CsRbClBr (#123) was studied in SCAN (remark: doubtful: it includes the strain energy of another functional's geometry), where its energy of mixing from Cs2ClBr and Rb2ClBr in the P4/mmm structure equals 6.329 meV/atom.